PET-OMAD-S (machine-learned potential) gives a neutral missing Sr atom (next to 12 Pd, 3 Sr and 1 Y) in Pd$_{8}$YSr$_{3}$ in Cm (36-atom host supercell, chemical potentials taken from the elemental phases) a defect formation energy of 1.40 eV. mTASK gives a neutral missing Sb atom in CoSb$_{2}$O$_{6}$ in P$\bar{3}$1m (27-atom simulation cell) (remark: not the ground state) a total magnetization of the cell of 14 Bohr magnetons and a maximum local spin moment of 3.136 Bohr magnetons. LAK predicts that a (11$\bar{2}$0) slab of Li$_{2}$S in P6$_{3}$/mmc (t$_{film}$ = 7.8 Å) has an EA of 1.64 eV. MACE-MPA-0 (machine-learned potential) gives ordered In$_{0.8}$Ga$_{0.2}$P$_{0.2}$As$_{0.8}$ in Cm an E$_{f}$ of -0.26 eV per atom. PBEsol predicts that a (11$\bar{2}$0) slab of ordered In$_{0.5}$Al$_{0.5}$P$_{0.25}$As$_{0.75}$ in P3m1 (t$_{film}$ = 6.2 Å) has a calculated minimum vertical band gap of 0.983 eV. r2SCAN predicts that a (100) slab of ZnMg$_{2}$O$_{3}$ in Cmc2$_{1}$ (t$_{film}$ = 9.8 Å) has an EA of 2.55 eV. MACE-MPA-0 (machine-learned potential) predicts that SnTi$_{3}$Zr$_{4}$O$_{16}$ in Pmm2 has a V/N of 12.3 Å³ per atom. EV93 gives a (010) slab of Mo$_{4}$TaTi in Cmmm (t$_{film}$ = 19.1 Å) a work function of 3.41 eV. AM05 predicts that In incorporated on the Ga sublattice (8-fold site) in Ga$_{3}$ZnPt$_{4}$Y$_{2}$ in C222 (sublattice concentration 1/9) (remark: doubtful: it includes the strain energy of another functional's geometry) has a substitution energy E$_{sub}$ of 0.46 eV. r²SCAN+rVV10 gives Hf incorporated on the Nb sublattice in MoNbTaP$_{3}$ in Amm2 (sublattice concentration 1/5) an electronic density of states near the Fermi level (within about 0.4 eV) of 0.262 states/eV per atom. PBEsol predicts that a neutral missing Ta atom in GaPd$_{9}$Ta$_{2}$ in P4/mmm (24-atom host supercell, chemical potentials taken from the elemental phases) has a defect formation energy of 1.97 eV. r²SCAN+SOC predicts that the (110) surface of La3Ru2Cu4 in C2/m (7.8 Å film) has an electronic density of states near the Fermi level (within about 0.2 eV) of 0.409 states/eV per atom.